Computed values

Sc₂PCl₂ (P3̄m1); r2SCAN+rVV10; B_0 39 GPa
NbW₃ (Fm3̄m); r²SCAN; B_0 284 GPa
Ca₅Si₃ (I4/mcm); PBEsol; B_0 43 GPa
Rb₄MgCl₆ (R3̄c); r2SCAN+rVV10; B_0 20 GPa
Y2Ir2Ga (Immm); r²SCAN; B_0 133 GPa
Mn2Ni2GeSi (Pmc21); r²SCAN; B_0 140 GPa
Hf₃Ni₃Sb₄ (I4̄3d); PBEsol; B_0 139 GPa
EuGaSn (P6₃/mmc); r²SCAN; B_0 46 GPa